DFT results

1. Mg2CdY3Cu3 [Amm2]: GGA-PBEsol DOS within ~0.2 eV of EF 0.799 states/eV per atom
2. Mo2CrTaN4 [P-3m1]: GGA-PBEsol DOS within ~0.2 eV of EF 0.452 states/eV per atom, G_VRH 229.0 GPa, Young's modulus E in the Hill approximation 569.1 GPa, elastic stiffness c11 634.0 GPa, elastic stiffness c12 223.7 GPa, elastic stiffness c13 204.4 GPa